Simulation summary

Q: What does PBEsol give for a substitutional sulfur dopant (SGe) in Ge (germanium) (q = +2) (remark: from a small supercell, whose images affect the defect strongly)?
A: The S-Ge bond length (4 nearest Ge atoms) is 2.53 Å.